Calculated properties

We ran rev-vdW-DF2 on the band of the C-C stretch of CH bonded to two C and Hf (the higher in wavenumber of 2 such; 2 modes per cell) at the reacting site after the step O-Hf(C5H5)(NMe2)2* → O-HfH(C5H5)(NMe2)* + MeN=CH2 (earlier: HfCp(NMe2)3 binds at O-H and loses NMe2 as HNMe2) on α-cristobalite SiO2(101) with 4.9 single silanols per nm² (1.6 nm² cell) (remark: the product may have lower forms) and found that its mean length of the bonds involved in the stretch is 1.422 angstrom.

We ran HISS + one-dimensional multiphonon theory with HSE06 coupling on V$_{Hf}$ in polar orthorhombic hafnium oxide [Pca2$_{1}$, No. 29] (total magnetic moment 0 μB for q = -2 and 1 μB for q = -3, metastable configuration at q = -2) (remark: a lower electronic state was found; one charge is never the lowest (negative U); the carrier changes its orbital on the way; one vibration describes it poorly; other routes probably dominate; such values missed their lab check badly, and real capture can be far faster) and found that its direct multiphonon hole capture cross-section at 300 K, charge state -3 is 1.5e-18 cm².

We ran HSE06 on r2SCAN geometries on an H atom (neighbours Zn at 1.61 Å (which has 4 O), In at 1.98 Å (4 O); nearest O at 2.42 and 2.44 Å) with the most spin in its sphere at interstitial H (charge 0; as H on metal; nearest metals Zn at 1.6 Å, In at 2.0 Å, Zn at 2.5 Å, Zn at 2.7 Å and Ga at 3.0 Å) in InGaZnO$_{4}$ (amorphous) (remark: a learned potential made the glass; the structure isn't a minimum in HSE06; this form is never the stable one in HSE06) and found that its ¹H Fermi contact hyperfine coupling is 645 MHz, its A$_{min}$(¹H) (hyperfine principal value of smallest magnitude) is 644 MHz, its A$_{mid}$(¹H) (hyperfine principal value of intermediate magnitude) is 644 MHz and its principal ¹H hyperfine coupling constant of greatest magnitude is 648 MHz.

We ran harmonic transition-state theory on r2SCAN+rVV10//rev-vdW-DF2 on the decomposition of surface-bound CH$_{3}$C(CH$_{3}$)C(CH$_{3}$)CH$_{3}$ to surface-bound CH$_{3}$C(CH$_{2}$)C(CH$_{3}$)CH$_{3}$ and hydrogen adatom on Ru(0001) (remark: the same calculation in rev-vdW-DF2 missed its lab check on barriers) and found that its log10 of the forward rate constant in s⁻¹ at 200 °C is 11.0, its log10 of the forward rate constant in s⁻¹ at 300 °C is 11.2, its log10 of the forward rate constant in s⁻¹ at 400 °C is 11.3, its log10(k$_{rev}$/s⁻¹) at 300 °C, per site at unit coverages is 4.9 and its base-10 logarithm of the reactive sticking coefficient at 300 °C is 0.0.

When a surface Mo atom (bonded to O and 10 Mo, and to F of the adsorbate; 1.1 Å below the adsorbate-free surface's top heavy atom; one of 4 alike) beside reacted XeF2 (split into Xe (with no bond to the surface) and 2 × F (on Mo)) on Mo(110), with half a layer of O in threefold hollows (2×1) (coverage 0.89 per nm²) is calculated with r2SCAN ΔSCF on r2SCAN+rVV10 geometries (remark: its lab check passed, but had no case like this; other products may be lower), the binding energy of the Mo 3d5/2 photoemission line (zero at the Fermi level, calibrated using one measured line) is 228.12 eV, the Mo 3d5/2 binding energy shift relative to the substrate peak is 0.22 eV, the Mo 3d5/2 CLS in the initial-state approximation, relative to the substrate peak is 0.36 eV and the Mo 3d5/2 core-level shift from the substrate line (final-state part only) is -0.14 eV.